the Cu monomer on Al(111) with a quarter of the first-layer atoms replaced by W was studied in PBEsol (remark: not checked against measurements; may be too low, as the atom has already sunk at this saddle; the adatom is metastable, as it's lower once it enters or rearranges the surface; the added element's arrangement is assumed), where its energy barrier for the exchange mechanism with a surface atom equals 0.065 eV.